At the PBEsol0 level, ordered Sc0.5Al0.5N (C2/m) shows a calculated E_g (direct) of 4.150 eV.
At the PBE0@PBE level, cubic double perovskite Ba2MgWO6 (uniaxial [001] strain of -3%) shows a calculated E_g (direct) of 5.371 eV.